DFT results

According to HSE06 hybrid DFT, CoMo₃ [Immm] (+1% strain along [001], no Poisson relaxation) has a magnetic moment per atom of 0.60 μ_B/atom.